Simulation summary

When skutterudite Sn3Ir2Se3 (space group R-3) (at 300 K) is calculated with r2SCAN, the third- to second-order force ratio F_3/F_2 in percent at classical thermal displacements is 14, the 4ph percentage of the scattering rate of heat-carrying modes is 2 and the percentage contribution of tunneling to thermal conductivity is 2. When Ag2CdSnSe2S2 (space group C2) is calculated with r2SCAN+rVV10, the max. phonon frequency is 349 cm-1, the highest LO phonon frequency at Γ is 349 cm-1, the average phonon frequency is 145 cm-1, the Debye temperature θ_D from the average phonon frequency is 278 K, the widest phononic band gap is 48 cm-1 and the zero-point energy (ZPE) is 27.0 meV atom⁻¹. When holes in Ba2ZrS4 (space group I4/mmm) is calculated with r2SCAN+SOC (remark: The undoped crystal's own electrons and holes change the coefficient by 10 μV/K or more up to 10¹⁹ per cm³ at 900 K, and the second set's often at heavier doping and lower temperature too. Those values, of which some even have their sign reversed, hang on the gap, and on giving electrons and holes the same relaxation time. r2SCAN usually makes a gap too narrow. HSE06 gives these bands a gap of 1.35 eV), the Seebeck coefficient S at T = 600 K and doping concentration 1e+18 cm⁻³ is 708 μV/K, the Seebeck coefficient S at T = 600 K and doping concentration 1e+19 cm⁻³ is 514 μV/K, the Seebeck coefficient S at T = 600 K and doping concentration 1e+20 cm⁻³ is 320 μV/K and the Seebeck coefficient S at T = 600 K and doping concentration 1e+21 cm⁻³ is 151 μV/K. We ran r2SCAN+rVV10 on Si2Te (space group Cmcm) (remark: may be too low, without LO-TO splitting) and found that its max. phonon frequency is 495 cm-1. When Cs2Sn(IO3)6 (space group R-3) (at 600 K) is calculated with r2SCAN, the 50% thermal conductivity accumulation frequency at 100 nm grain size is 32 cm-1 and the 90% thermal conductivity accumulation frequency at 100 nm grain size is 180 cm-1. We ran r2SCAN on Mg3ZnO4 (space group P-43m) (remark: signs depend on the cell's orientation) and found that its Pockels tensor component r41 is 1.72 pm/V. When AgNiGaF6 (space group P-31c) is calculated with r2SCAN+U, the single-axis rms displacement u_rms (Ag, 298 K) is 0.125 Å, the single-axis rms displacement u_rms (Ni, 298 K) is 0.106 Å, the single-axis rms displacement u_rms (Ga, 298 K) is 0.104 Å and the single-axis rms displacement u_rms (F, 298 K) is 0.131 Å. When AgHgSBr (space group Pmma) is calculated with r2SCAN and r2SCAN+rVV10 (remark: has imaginary modes), the ε_inf is 5.46, the optical refractive index is 2.34, the optical birefringence is 0.057, the electronic zero-frequency reflectivity R(0) is 0.160, the optical polarizability is 14.9 Å³ per formula unit and the highest polar LO phonon frequency is 345 cm-1.